First-principles data

[r²SCAN+rVV10] Ba2OsH6 (space group Fm-3m): net spin moment = 0.00 μB/atom